Q: What does CCSD(T)//ωB97X-D3(BJ) give for gaseous Mo(N2) (name: (dinitrogen)molybdenum) (remark: not checked against measurements)?
A: The adiabatic ionization energy is 6.44 eV, the vertical EA is 0.69 eV, the adiabatic electron affinity is 0.72 eV and the vertical detachment energy of the anion is 0.72 eV.

Task: estimate the HSE06 ΔSCF on r²SCAN geometries result for an O atom (neighbours Ga at 1.86 Å (which has 3 O), Zn at 2.06 Å (5 O), Zn at 2.16 Å (4 O), In at 2.19 Å (5 O); 2.7 Å from the defect) at interstitial H (charge -1; as H on metal; nearest metals Ga at 1.6 Å, Ga at 2.5 Å, In at 2.7 Å, Ga at 3.2 Å and Ga at 3.8 Å) in low-density amorphous InGaZnO4 (5.24 g/cm³) (remark: not checked against measurements; a learned potential made the glass; usually not the lowest form at this charge; without the cell's charged background, about 0.2 eV higher per unit of positive charge).
Answer: ΔEB(O 1s) with respect to the pristine-film O average -0.77 eV

Q: What does DD-r²SCAN give for a Te dopant on an O site in monoclinic Ga2O3 (on O bonded to 3 Ga at 1.91 Å on average, magnetization 0 μB per cell at charge +4 and 1 μB per cell at charge +3) (remark: the same atoms are lower as another defect; a lower electronic state was found; one charge is never the lowest (negative U); an unsure charge correction; the host also self-traps holes; such values missed their lab check)?
A: The photon energy of vertical emission on hole capture at charge +3, if radiative is 0.47 eV.

Task: estimate the harmonic transition-state theory on RPBE//rev-vdW-DF2 result for the reaction Ta(CH3O)3(NH)* → Ta(CH3O)3* + NH* on N-terminated ε-TaN(10-11) (remark: the saddle has no imaginary mode on a rigid slab).
Answer: 200 °C forward rate constant, log10(k/s⁻¹) 8.9, 300 °C forward rate constant, log10(k/s⁻¹) 9.7, 400 °C forward rate constant, log10(k/s⁻¹) 10.3 and log10 of the backward rate constant in site⁻¹ s⁻¹ at 300 °C and unit coverages 6.7

Q: What does HSE06 ΔSCF on r²SCAN geometries give for a native O interstitial in monoclinic ZrO2 (charge 0, on the O site with 3 Zr at 2.05 to 2.16 Å, atom: O with 1 O at 1.48 Å and 3 Zr at 2.20 to 2.39 Å, part of the defect) (remark: such values missed their lab check)?
A: The O 1s core-level shift with respect to the site-averaged pristine bulk value is 2.46 eV.

Task: estimate the HSE06 on r²SCAN+rVV10 geometries result for polar orthorhombic (Pca21) ZrO2 with Sm on 6.25% of the cation sites and compensating vacancies on 1.56% of the O sites (stress-free, one quasi-random Zr30Sm2O63 cell) (remark: not checked against measurements; 4f levels left out).
Answer: calculated band gap (counting any defect levels) 4.80 eV

Task: estimate the PBEsol on HSE06 geometries result for the vacancy in Ge-I (at the measured lattice, charge -3, spin 1/2, about C1 symmetry, nucleus: Ge with 4 Ge at 2.46 to 2.53 Å, 2.53 Å from the atom with the most spin) (remark: probably depends on the cell's size; sensitive to the k-mesh; rough, as it's sensitive to the k-mesh; the isotropic part lacks core polarization).
Answer: a_iso(⁷³Ge) -16.5 MHz and anisotropic ⁷³Ge hyperfine coupling constant b (A∥ = a + 2b) -2.31 MHz

Task: estimate the ωB97M-V//ωB97X-D3(BJ) result for the gas-phase proton-transfer reaction SiH3N(CH3)2 + HCl → SiH2ClN(CH3)2 + H2 (remark: this method missed its lab check on activation energies).
Answer: enthalpy of the singlet transition state relative to the separated reactants at 298 K 111.3 kJ/mol

Q: What does DFT-PBEsol give for layered hexagonal (held flat) GaN with Ca on 12.5% of the cation sites and Si on 12.5% of the cation sites (stress-free, one quasi-random Ga36Ca6Si6N48 cell) (remark: not checked against measurements)?
A: The a-axis length is 3.388 Å and the cell parameter c is 4.583 Å.

Q: What does transition-state theory on rev-vdW-DF2//r²SCAN+rVV10 give for the reaction C4H9S* + H2O → BuSH + OH* at a full inhibitor layer of butanethiol (bound by BuSH + OH* → C4H9S* + H2O; 5.6 per nm²) on Cu2O(100) with 5.6 bridging OH per nm² (a model of copper's native oxide) (1.43 nm² cell, gas at 10 Pa) (remark: r2SCAN+rVV10 missed its lab check on layers' densities and losses)?
A: The log10 of the site-normalised net rate (s⁻¹) at 150 °C, parallel reactions not considered is -21.2, the log10 of the site-normalised net rate (s⁻¹) at 250 °C, parallel reactions not considered is -17.0, the log10 of the site-normalised net rate (s⁻¹) at 350 °C, parallel reactions not considered is -14.1 and the log10 of the site-normalised net rate (s⁻¹) at 450 °C, parallel reactions not considered is -11.9.

Q: What does ωB97X-D3(BJ) give for gaseous BCl(NH2)⁻ (singlet, anion of: amidochloroboron)?
A: The B–Cl distance is 1.968 Å, the B–N distance is 1.427 Å and the angle Cl-B-N is 103 degrees.

Task: estimate the r²SCAN+rVV10 result for 3-atom Mn cluster supported on α-cristobalite SiO2(101) with a single-silanol density of 4.9 nm⁻² (lowest-energy isomer identified, without surface reaction) (remark: this method missed its lab check; rests on an intact structure that is metastable against reacting with the surface).
Answer: −E_form per atom of the adsorbed cluster, relative to isolated adatoms (positive = stable) 0.57 eV, E_(N−1) + E1 − EN (adsorbed clusters and isolated adatom) 1.16 eV and Eb = (E_slab + n E_atom − E_cluster/slab)/n 1.01 eV